First-principles data

compound	space group	case	theory	result
Ti3NbCN3	Pmm2	-	PBEsol+DMFT	largest long-lived d-shell local moment in the paramagnetic state 0.108 μB; max. instantaneous d moment 1.622 μB; effective mass enhancement 1.150
magnesium cadmium chloride (MgCd2Cl6)	C2/m	-	PET-OMat-S+D3(BJ) (machine-learned potential)	cell volume per atom 24.2 A^3/atom
Ga2Al2As3Sb	Cmm2	-	HSE06	formation enthalpy -0.45 eV atom⁻¹
Pd3Ga	Pm-3m	-	r2SCAN	cell volume per atom 14.7 A^3/atom
silver indium tin antimonide (Ag2InSnSb2)	R3m	-	r2SCAN	lowest q = 0 optical phonon frequency ν_opt (minus sign if imaginary) 33.10 cm-1
CuInGeS4	I-4	+3% biaxial strain in the (100) plane	PBEsol	lowest q = 0 optical phonon frequency ν_opt (minus sign if imaginary) 79.20 cm-1
Cu2HgSiSTe2Se	Cm	+2.4% shear strain between [001] and [010]	r2SCAN+D4	strain energy per atom 1.169 meV atom⁻¹; shear stress τ 0.648 GPa
ordered AgInSe0.5S1.5	C2	-	r2SCAN	lowest q = 0 optical phonon frequency ν_opt (minus sign if imaginary) 26.20 cm-1